Compound & Symmetry & Theory & Remark & Result \\
\hline
Ni$_9$In$_2$Sb & #164 & PBEsol+SOC & doubtful: it includes the strain energy of another functional's geometry & alloy formation enthalpy from the Pm-3m parent compounds Ni$_3$In and Ni$_3$Sb -23.18 meV per atom \\
HfGe$_2$ (hafnium digermanide) & #63 & HSEsol+SOC & - & DOS within ~0.2 eV of E$_F$ 0.272 states/eV per atom \\